Computed values

compound & case & functional & remark & result \\
\hline
α-quartz silica & C-on-O substitution (CO), charge -1, spin 1/2, about C1 symmetry, nucleus: O with 2 Si at 1.59 to 1.64 Å, 2.81 Å from the atom with the most spin & HSE06 & - & principal ¹⁷O hyperfine value (smallest in size) -4.51 MHz; principal ¹⁷O hyperfine value (middle in size) -4.93 MHz; principal ¹⁷O hyperfine value (largest in size) -8.24 MHz; core-polarization part of the isotropic ¹⁷O hyperfine coupling 0.53 MHz \\
Mg and Nb co-doped wurtzite GaN (8.33% and 4.17% of cation sites, respectively) & σ = 0, single SQS configuration, Ga42Mg4Nb2N48 & r2SCAN+rVV10 & not checked against measurements & lattice constant a 3.204 Å; lattice constant c 5.191 Å \\
the reaction AlF2I* → AlFI* + F* on Al/Rh-terminated RhAl(110) & - & rev-vdW-DF2 & this method missed its lab check & energy of the transition state relative to the gas-phase reactant -1.44 eV \\
Cl at an interstitial site in a-InGaZnO4 & Fermi level at the conduction band edge, relative to ½Cl2 & HISS & a learned potential made the glass; not checked against measurements & standard deviation over sites of the formation energy (charge -1) 0.49 eV \\